amorphous HfO2 surface with an OH density of 6.7 nm⁻², reaction Hf(NMe2)4 → HfC8H24N4(H)* (in which the surface's O-H bond parts, with what it took from the surface in brackets; Hf(NMe2)4 = tetrakis(dimethylamido)hafnium) at a full inhibitor layer of chlorotrimethylsilane (bound by SiMe3Cl + H* → SiC3H9* + HCl; 2.5 per nm²), 1.19 nm² cell; r2SCAN+rVV10 (remark: one patch of a glass that a learned potential made); Bader charge of the reacting O atom at the transition state: -1.31 e; Bader charge of the reacting H atom at the transition state: 0.57 e; Bader charge of the reacting N atom at the transition state: -1.22 e
amorphous SiO2 surface with an OH density of 4.1 nm⁻², reaction O-H* + Hf(NEtMe)4 → O-Hf(NEtMe)3* + HNEtMe (first ligand exchange), 1.45 nm² cell; r2SCAN+rVV10 (remark: one patch of a glass that a learned potential made); Bader charge of the reacting O atom at the transition state: -1.56 e; Bader charge of the reacting H atom at the transition state: 0.56 e; Bader charge of the reacting Hf atom at the transition state: 2.40 e; Bader charge of the reacting N atom at the transition state: -1.26 e
monoclinic ZrO2(-111), hydroxylated (4.5 bridging OH per nm²), reaction O-H* + HfCpCl3 → O-Hf(C5H5)Cl2* + HCl (HfCpCl3 = trichloro(cyclopentadienyl)hafnium), 1.33 nm² cell; r2SCAN+rVV10 (remark: an unconfirmed saddle); Bader charge of the reacting O atom at the transition state: -1.31 e; Bader charge of the reacting H atom at the transition state: 0.62 e; Bader charge of the reacting Hf atom at the transition state: 2.42 e; Bader charge of the reacting Cl atom at the transition state: -0.76 e
amorphous Al2O3 surface with an OH density of 7.2 nm⁻², reaction O-H* + MoOF4 → O-MoOF3* + HF at a full inhibitor layer of (dimethylamino)trimethylsilane (bound by SiMe3(NMe2) + H* → SiC3H9* + C2H7N; 2.7 per nm²), 1.11 nm² cell; r2SCAN+rVV10 (remark: one patch of a glass that a learned potential made; the slab has a lower form); Bader charge of the reacting O atom at the transition state: -1.29 e; Bader charge of the reacting H atom at the transition state: 0.67 e; Bader charge of the reacting Mo atom at the transition state: 2.98 e; Bader charge of the reacting F atom at the transition state: -0.76 e